DFT results

| crystal | symmetry | theory | remark | energy of mixing from Ag2Cr3S6Te and Ag2Cr3Se6Te in the P-62m structure [meV/atom] |
|---|---|---|---|---|
| trigonal Ag<sub>2</sub>Cr<sub>3</sub>SeS<sub>5</sub>Te | P3 | PBEsol | doubtful: the cell and its end members may not have kept one structure | -3.118 |